According to TM, Sr2ZnCuAs2 [No. 187] has a DOS within ~0.2 eV of EF of 0.490 states/eV per atom.
According to WC, Y2ScInN4 [No. 47] has an effective mass of electrons of 0.22 m_e.
According to BLYP, SrAg2Se2 [No. 139] (remark: without LO-TO splitting) has a highest Γ-point phonon frequency of 153 cm-1.
According to GGA-PBEsol, TiNbCAs [No. 186] has a lowest optical phonon frequency at Γ (imaginary shown as negative) of 120.0 cm-1, a phonon contribution to the basal-plane electrical resistivity at 300 K of 23.85 μΩ·cm, an e-ph resistivity at 300 K (I ∥ c) of 21.79 μΩ·cm, an electron-phonon interaction constant lambda of 0.144 and an electron MFP at 300 K of 16.43 nm.
At the HSE level, PdPt2Bi2 [No. 166] (+1% biaxial strain in the (0001) plane) shows a cell volume per atom of 21.4 A^3/atom.
According to LDA (VWN), BaIrRhC2 [No. 119] (on the lattice of BaIrRhB2) has a DOS within ~0.2 eV of EF of 0.345 states/eV per atom.
At the vdW-DF3-opt2 level, AgKH2 [No. 160] (remark: without LO-TO splitting) shows a highest Γ-point phonon frequency of 1006 cm-1.
At the HSE level, GaScAl3N5 [No. 1] shows a cell volume per atom of 11.3 A^3/atom.